Sc2ZrAg [Imm2, orthorhombic] was studied in DFT-r2SCAN, where its reflectance (λ = 450 nm) equals 56 %, its reflectance (λ = 550 nm) equals 55 %, its reflectance (λ = 633 nm) equals 56 % and its reflectance (λ = 650 nm) equals 56 %.